crystal; symmetry; system; theory; remark; result
a-SiC:H (42 at.% H, Si40C44H60); -; reaction Si-CH3 + HF → Si-F + CH4 of one molecule with one Si-CH3 bond, local environment of one bond selected as typical: 1.88 Å long, 1 H and 3 C on the attacked Si, 3 H and 1 Si on the outgoing C, whose other bonds lie at 109°, 111° and 115° to it; transition-state theory on r²SCAN+rVV10; "not checked against measurements; the glass is a bond-switching model; no tunnelling or back reaction"; common logarithm of the preexponential factor A in s⁻¹ (T = 900 °C, zero-point contribution included) 13.5
CCHCCHCO adsorbed on the Ir(111) surface; -; -; RPBE//rev-vdW-DF2; the same calculation in rev-vdW-DF2 missed its lab check; formation energy referenced to gas-phase CH4, H2O and H2 7.36 eV
monoclinic ZrO2; P21/c; interstitial Ar, in the growth that favours it most, with chemical potentials relative to the elements of 0 eV for Ar; r²SCAN with HSE06 band edges; "a lower state may be missing; not checked against measurements"; "ΔEf(q = +2) with the Fermi energy at the VBM 3.05 eV; ΔEf(q = +1) with the Fermi energy at the VBM 4.93 eV; ΔEf(q = 0) with the Fermi energy at the VBM 6.31 eV; ΔEf(q = -1) with the Fermi energy at the VBM 11.12 eV; defect formation enthalpy with the Fermi energy at midgap 6.31 eV"
single Mo adatom on 1 ML pseudomorphic Ag/Pt(111); -; -; GGA-PBEsol; "not checked against measurements; the added element's arrangement is assumed"; ΔE_hop, easy direction 0.045 eV
amorphous SiO2 with 4.1 OH per nm²; -; band of the antisymmetric C-H stretch of CH3 bonded to C (6 modes per cell) at the reacting site after the step O-H* + Hf(NEtMe)4 → O-Hf(NEtMe)3* + HNEtMe, 1.5 nm² cell; r²SCAN+rVV10; "such values missed their lab check in r2SCAN+rVV10; one small patch, and a learned potential made the glass; the product may have lower forms"; "intensity-weighted average harmonic wavenumber 3091 cm-1; ν_anh (Morse estimate) 2963 cm-1; harmonic wavenumber after deuteration (H → D) 2289 cm-1"
amorphous W60N15O25; -; melt-quenched; GGA-PBEsol; "its elements have begun to separate, so it may depend on the cell's size; a learned potential made the glass"; density 14.7 g/cm³
nickel monosilicide; Pnma; Ru diffusion via vacancies, replacing nickel, paired with a nickel vacancy, b the shortest and c the longest axis; optB86b-vdW on r²SCAN geometries; "not checked against measurements; activation energies built on it missed their lab check"; "energy barrier for migration parallel to [100] 2.73 eV; upper bound on the barrier to 3D long-range migration, Em 2.91 eV; highest transition-state energy among the impurity hops, referenced to the ground-state impurity–vacancy complex 2.91 eV"
Ce-substituted Pca2₁ HfO2, 3.12% of cation sites; -; cell relaxed to zero stress, single Hf31CeO64 SQS, all units switched together through Pbcm, oxygen penetrating the cation planes; HSE06 on r²SCAN+rVV10 geometries; -; theoretical energy band gap (at the transition state) 4.0 eV